{"formula": "GaIrCa", "sg": "Pnma", "xc": "r2SCAN meta-GGA", "formation energy [eV per atom]": -0.7}
{"formula": "InZn2AgTe4", "sg": "I-4", "case": "(110) face", "xc": "r2SCAN meta-GGA", "remark": "may be polar", "surface energy [J/m²]": 0.3}